trigonal Te, silicon interstitial defect / HSE06 / distance from the Si atom to its nearest neighbour, Te (charge +2) 2.53 Å / distance from the Si atom to its nearest neighbour, Te (charge +1) 2.45 Å / distance from the Si atom to its nearest neighbour, Te (charge 0) 2.49 Å / distance from the Si atom to its nearest neighbour, Te (charge -2) 2.41 Å